DFT results

## Mg<sub>2</sub>GeSnN<sub>4</sub> (space group Pc), ε<sub>biax</sub> = +2% in the (001) plane
DFT (PBE) results
hole mass (harmonic mean over directions): 0.504 m_e
energy relative to the unstrained cell: 7.687 meV/atom
mean in-plane stress, positive in tension: 4.720 GPa